Simulation summary

Sr2V2O7 in Cmc21 by DFT (r2SCAN) → density 4.65 g/cm³
SrZnSb2 in P4/nmm by r2SCAN+rVV10 → density 6.00 g/cm³